Simulation summary

H_i in a-Ga-Zn-O (Ga:Zn = 2:1), Zn–H–Zn bridge in charge state -1, bonds of 1.59 and 1.73 Å, min. H···O separation 2.81 Å by r²SCAN (remark: a learned potential made the glass; this method's wavenumbers just missed their lab check) -> highest harmonic vibrational frequency of H 1683 1/cm, net Bader charge of H -0.39 e
amorphous InZnO_x (In/Zn = 1/1), H on metal at an O vacancy holding two H (charge 0) by HSE06 on r2SCAN geometries (remark: such values missed their lab check, which had only other elements; a learned potential made the glass; some sites include a lasting rearrangement of the glass) -> site-averaged ²H NMR quadrupolar coupling magnitude C_Q (8 sites) 0.061 MHz, magnitude of the ²H NQCC C_Q, lowest of 8 sites 0.041 MHz, largest ²H NMR quadrupolar coupling magnitude C_Q in a set of 8 sites 0.094 MHz, standard deviation (1σ) of the magnitude of the ²H quadrupolar coupling constant C_Q over 8 sites 0.016 MHz
freestanding ZrO$_2$ membrane with (100) faces and 4 cation layers, derived from the antipolar orthorhombic Pbca polymorph, pristine surface, indexed using lattice parameters 10.1, 5.3 and 5.1 Å by r2SCAN+rVV10 (remark: not checked against measurements; the k-mesh can miss a band edge) -> electron affinity from the bulk CBM, averaged over both surfaces 3.39 eV
a-HfO$_2$ functionalized with OH at 6.7 groups/nm², surface Hf atom (bonded to 6 O, and to O of the adsorbate; 3.3 Å below the adsorbate-free surface's top heavy atom) beside intact adsorbed CF3COOH, surface coverage 0.84 nm⁻² by r2SCAN on r2SCAN+rVV10 geometries (remark: one small patch, and a learned potential made the glass; at best metastable, as a reacted form is lower; a bond of the surface opens) -> ground-state partial charge on Hf from Bader analysis 2.63 e, Hf Bader charge (core-hole state, incl. hole charge) 2.78 e
m-Hf$_{0.5}$Zr$_{0.5}$O$_2$ (100) slab in vacuum (P21/c, 3 cation layers), alternating Hf/Zr atomic layers, clean surfaces by r2SCAN+rVV10 (remark: not checked against measurements; it may have no barrier to the lower form; only metastable; the k-mesh can miss a band edge) -> ionisation energy on the higher-vacuum-level side 6.85 eV, E$_{vac}$ − E$_{VBM}$ at the surface with the lower E$_{vac}$ 5.70 eV, EA (higher-vacuum-level surface) 3.61 eV, electron affinity relative to the lower of the film's two vacuum levels 2.46 eV, calculated E$_g$ (counting any surface states) 3.24 eV
gaseous SiMe2(nPr)⁻, singlet, anion of: dimethyl(propyl)silicon by ωB97X-D3(BJ) -> central atom–ligand distance d(Si–C) 1.951 Å, min ∠C-Si-C 97 degrees, ∠(C–Si–C)_max 98 degrees
gaseous Ru(allyl), name: (allyl)ruthenium by ωB97M-V//ωB97X-D3(BJ) -> proportion of Ru 4d character in the vertically ionised molecular orbital 98 %, root-mean-square orbital radius r$_{rms}$ of the electron removed by vertical ionization 1.1 Å
diamond-cubic germanium, vanadium interstitial defect, spin state with total moment 3 μB for defect charge +2 and 4 μB for defect charge +1 by HSE06 -> ε(+/2+) − E$_v$ 0.31 eV, E$_c$ − ε(+/2+) 0.48 eV
the gas-phase dissociative electron attachment e⁻ + ZnMeBr → ZnMe + Br⁻ by PBE0-D3(BJ)//ωB97X-D3(BJ) (remark: not checked against measurements) -> thermodynamic threshold (T = 0 K) 0.82 eV
aqueous-phase Si–N bond cleavage by H2O in the silicon nitride model cluster Si(NH$_2$)$_3$-NH$_2$, 3 additional explicit water molecules, pure water, associative mechanism by PBE0-D3(BJ)/SMD//B3LYP-D4 (remark: this method missed its lab check; ωB97M-V's Si-N barriers are far below those from measured etch rates) -> Gibbs free energy barrier at 25 °C (largest rise from the reactants or any preceding minimum) 69.7 kJ mol⁻¹, base-10 logarithm of the per-bond Eyring rate (s⁻¹) in neat water at 25 °C 0.6
β-Si3N4(0001) with 6.0 NH2 and 6.0 NH per nm², band of the symmetric C-H stretch of CH3 bonded to C (mixed with the antisymmetric C-H stretch of CH3 bonded to O; 2 modes per cell) at the reacting site after the step N-H* + Hf(MeCp)2Me(OMe) → N-Hf(MeCp)2(OMe)* + CH4, 1.5 nm² cell by GGA-PBEsol (remark: not checked against measurements; the product may have lower forms; rough, from few k-points) -> in-plane infrared intensity I$_x$ + I$_y$ per cell 42 km/mol
surface step Mo(CO)₆* + O* → Mo(CO)₅* + CO₂* on the (111) face of molybdenum by harmonic transition-state theory on rev-vdW-DF2 (remark: this method missed its lab check on barriers; a lower minimum lies just before the saddle) -> common logarithm of the rate constant of the forward reaction in s⁻¹ per site, at 200 °C and unit coverages -0.6, common logarithm of the rate constant of the forward reaction in s⁻¹ per site, at 300 °C and unit coverages 1.9, common logarithm of the rate constant of the forward reaction in s⁻¹ per site, at 400 °C and unit coverages 3.7